With r²SCAN, we obtain for Ra2PdH6 (Cmce, No. 64) a splitting of the top two valence bands of 0.00 eV.
With r²SCAN, we obtain for RbCaGaF6 (Imma) a splitting of the top two valence bands of 0.00 eV.